Computed values

the second intermediate in the aqueous cleavage of the B-N bond of B(OH)2-NHB(NH2)2 (a cluster model of boron nitride) by F⁻, 3 further explicit waters, etchant at 1 mol/L, associative path; at this point: adduct; B3LYP-D4/C-PCM; boron–nitrogen separation along the bond to the leaving group: 1.656 angstrom; length of the new B-F bond: 1.438 angstrom; angle θ between the newly formed bond and the bond to the leaving group (LG): 104 °
3-atom W cluster supported on α-cristobalite SiO$_2$(101) with a single-silanol density of 4.9 nm⁻², lowest total energy among the structures sampled, no cluster-surface reaction; rev-vdW-DF2 (remark: the same calculation in r2SCAN+rVV10 missed its lab check; rests on an intact structure that is metastable against reacting with the surface); E$_b$ = [n E$_{adatom}$/slab − E$_{cluster}$/slab − (n − 1) E$_{slab}$]/n: 3.51 eV; E$_{form}$ per atom (vs. bulk metal): 4.62 eV; energy released per atom on forming the adsorbed cluster from free gas-phase atoms (positive if exothermic): 4.11 eV
amorphous HfO$_2$ surface with OH at an areal density of 6.7 nm⁻², O atom (in CO2; bonded to C, and to Hf of the surface) of reacted CO2 (turned into CHO3 (with OH from the slab, on Hf)), surface coverage 0.84 nm⁻²; HSE06 ΔSCF on r2SCAN+rVV10 geometries (remark: its lab check passed, but had no case like this; one small patch, and a learned potential made the glass; other products may be lower); O 1s binding energy (referenced to the vacuum level of the adsorbate-free surface, calibrated to one measured line): 536.27 eV; E$_B$(O 1s) − E$_B$(substrate O 1s): 1.92 eV
clean Mo(110), reaction MoCp2H2 → C10H11Mo* + H* (by C-H scission; MoCp2H2 = bis(cyclopentadienyl)dihydridomolybdenum), slab cell with a surface area of 1.12 nm²; RPBE//r2SCAN+rVV10 (remark: r2SCAN+rVV10 missed its lab check on barriers); TS energy relative to separated reactants: -0.66 eV
clean Cu(111), reaction RuO4 → RuO3* + O* at a full inhibitor layer of diethyl sulfide (bound by Et2S → C4H9S* + ½ H2; 2.7 per nm²), slab cell with a surface area of 1.48 nm²; optB88-vdW//r2SCAN+rVV10 (remark: not checked against measurements; from a constrained structure, not a true saddle; the inhibitors move aside, over an unknown barrier); TS energy relative to separated reactants: -2.04 eV; ΔE‡ (from the adsorbed state): 0.71 eV; increase in TS energy caused by the inhibitor, relative to the uninhibited surface, each at its best site: -0.14 eV
a-Ta$_2$O$_5$ slab with 4.7 surface OH per nm², reaction O-H* + Ru(EtCp)2 → O-Ru(EtCp)* + EtCpH (Ru(EtCp)2 = bis(ethylcyclopentadienyl)ruthenium) at a full inhibitor layer of acetic acid (bound by AcOH + OH* → C2H3O2* + H2O; 3.9 per nm²), less one molecule per cell,, 1.27 nm² surface unit cell, gas-phase pressure of 10 Pa; transition-state theory on r2SCAN+rVV10 (remark: not checked against measurements; no saddle was found; one patch of a glass that a learned potential made; other bonds change too; the products lie above the transition state; the slab has a lower form; with estimated vibrations); log10(r$_{net}$ / s⁻¹) per site at 150 °C, competing reactions neglected: -13.2; log10(r$_{net}$ / s⁻¹) per site at 250 °C, competing reactions neglected: -8.7; log10(r$_{net}$ / s⁻¹) per site at 350 °C, competing reactions neglected: -6.6
splitting of chemisorbed SiFI3 into adsorbed SiFI2 and an iodine adatom on Si-terminated NbSi2(10-12); harmonic transition-state theory on rev-vdW-DF2 (remark: this method missed its lab check on barriers); log10(k$_f$/s⁻¹) at 200 °C: 11.2; log10(k$_f$/s⁻¹) at 300 °C: 11.5; log10(k$_f$/s⁻¹) at 400 °C: 11.7; log10 of the site-normalized backward rate constant in s⁻¹ at unit coverages, 300 °C: -3.1; reactive sticking coefficient at 300 °C (log10): -0.1
clean Cu(111) vs. amorphous SiO$_2$ with 4.1 OH/nm², initial uptake of (cyclopentadienyl)tris(dimethylamido)hafnium after the inhibitor hexafluoroacetylacetone (enol) (100 Pa; a layer with a one-molecule gap in each cell wherever it stays), P$_{prec}$ = 10 Pa; transition-state theory on optB88-vdW//r2SCAN+rVV10 (no better than guessing on published processes) (remark: r2SCAN+rVV10 missed its lab check on sticking probabilities; first steps on ideal surfaces, not a film's selectivity; one patch of a glass that a learned potential made; the slab has a lower form; this approach missed its lab check on selectivity; uptake on Cu(111) may be too high); orders of magnitude by which uptake on Cu(111) is faster than on SiO$_2$ at 150 °C: 0.0; orders of magnitude by which uptake on Cu(111) is faster than on SiO$_2$ at 250 °C: -0.8; orders of magnitude by which uptake on Cu(111) is faster than on SiO$_2$ at 350 °C: -1.6